* rock-salt indium(II) selenide, pressurized to 1 GPa: DFT-PBE density of states within about 0.2 eV of the Fermi level 0.506 states/eV per atom
* InAlO₃ in #194: DFT-PBE (remark: without LO-TO splitting) highest zone-center phonon 738 cm-1
* GaBSb2 in P-6m2: rVV10 volume 28.7 Å³/atom
* CdSeMoO₆, atomically thin sheet, biaxially strained in plane by -1.5%: DFT (LDA) electron affinity 5.43 eV
* AlN (aluminium nitride) in #225: DFT (LDA) mean electronic relative permittivity 5.100, long-wavelength refractive index (mean over directions) 2.258, birefringence (extraordinary less ordinary index) 0.000 [experimental value: AlN (P63mc): electronic permittivity = 4.6, refractive index = 2.15 (infrared)]
* WMo₃Te₈ in #6, under biaxial strain of -1% in the (001) plane: DFT (LDA) density of states within about 0.4 eV of the Fermi level 0.339 states/eV per atom
* LiAu₂ in #164, under biaxial strain of +3.6% in the (0001) plane: DFT-PBEsol strain normal to the (0001) plane -2.445 %
* In₃Al₃AsSb₅ in #25, +2% biaxial (001) strain at constant perpendicular cell length: DFT-PBEsol calculated band gap 0.18 eV
* WMo in #40, under biaxial strain of +2.4% in the (010) plane: PET-OMAD-S (machine-learned potential) energy relative to the unstrained cell 22.09 meV/atom, mean in-plane stress, positive in tension 9.225 GPa
* AlBNP in #187: r2SCAN+D3(BJ) electron effective mass 0.23 m_e
* Mg₃Zn₂O₅ in #166, -3% strain applied along the [1-100] axis: PBE0+D4 calculated band gap 4.96 eV
* Pb3SnS4 in P4/mmm: DFT-PBE volume 26.6 Å³/atom
* RbGaF₄ in #119: DFT-PBE bulk modulus 15 GPa
* rutile (titanium(IV) oxide), under biaxial strain of +2.4% in the (110) plane: GW (G0W0 from PBE) calculated smallest direct gap 3.053 eV [experimental value: unstrained TiO2 (rutile, P42/mnm): smallest direct gap = 3.2 eV]
* InAl₃As₃Sb in #46: DFT-PBE hole mass (harmonic mean over directions) 0.204 m_e
* ZnTe (zinc telluride) in #186, +0.5% strain applied along the [0001] axis: DFT (LDA) calculated smallest direct gap 1.278 eV [experimental value: unstrained ZnTe (F-43m): band gap = 2.2 eV (approximate)]
* Sc₂InAlN₄ in #166: PET-OMat-S+D3(BJ) (machine-learned potential) formation energy -1.30 eV/atom
* Cu₃Ag₃Sn₂ in #99, -4.5% biaxial (001) strain at constant perpendicular cell length: DFT-r2SCAN density of states within about 0.2 eV of the Fermi level 0.254 states/eV per atom, energy relative to the unstrained cell 50.33 meV/atom, mean in-plane stress, positive in tension -11.99 GPa
* MnTe (manganese monotelluride) in #194, [11-20], [0001] shear strain component = +2.25%: DFT-PBE mean Fermi velocity 3.315 10⁵ m/s, largest spin moment on one atom 4.220 μB [experimental value: unstrained MnTe (NiAs type, P63/mmc): ordered moment = 5 μB (for Mn)]
* MoS2, sheet, -0.8% uniaxial strain in its plane, at right angles to a shortest lattice vector: DFT-PBEsol lowest optical phonon at the zone centre (negative if imaginary) 286.2 cm⁻¹
* AuSbS₂ in #12, pressurized to 1 GPa: PET-MAD-S 1.6 (machine-learned potential) volume 21.1 Å³/atom
* ScTaO₄ (scandium orthotantalate) in #4, +1% strain applied along the [100] axis: GW (G0W0 from PBE) calculated band gap 4.54 eV
* ScGaAl2N4 in P3m1: DFT-PBE hole mass (harmonic mean over directions) 0.722 m_e, shear modulus (Hill average) 81.10 GPa, Young's modulus (Hill average) 209.7 GPa, elastic constant C11 300.2 GPa, elastic constant C12 108.4 GPa
* Ge₃Si₂C₃ in #156: DFT-PBEsol density of states within about 0.2 eV of the Fermi level 0.145 states/eV per atom